Simulation summary

[LAK] Ag₂CuAl₂ (space group I4/mmm, No. 139): calculated band gap = 0.00 eV
[PBE0] Sr4GeSeCl2 (space group P2/m): calculated band gap = 1.11 eV
[HSE] HP3-silicon(IV) sulfide, +2.4% shear deformation between [110] and [001]: calculated band gap = 4.28 eV
[HSE] YCuSTe (space group P2₁/c, No. 14): calculated band gap = 1.18 eV
[HSE06@PBE] Tl₃AsS₃ (space group R3m, No. 160), (0001) in-plane biaxial strain of -1.6%: calculated band gap = 1.26 eV
[LDA (VWN)] Cr₇Ru (space group I4/mmm, No. 139): calculated band gap = 0.00 eV
[r²SCAN] Ag₂CdSiSe₃Te (space group Cm, No. 8): calculated band gap = 0.65 eV
[HSE] HgMg₅Se₄Te₂ (space group P3m1, No. 156): calculated band gap = 1.39 eV
[r²SCAN] TiZrVTe₆ (space group Cm, No. 8): calculated band gap = 0.00 eV
[HSE06+D3] C₄H₆N₂S₂Pb (space group Pmmn, No. 59): calculated band gap = 4.08 eV
[HSE] Y2Si2O7 (space group P21/m): calculated band gap = 7.07 eV
[r²SCAN+D3(BJ)] Rb₆H₄ClF (space group C2/m, No. 12), with the lattice vectors of K₆H₄ClF: calculated band gap = 3.83 eV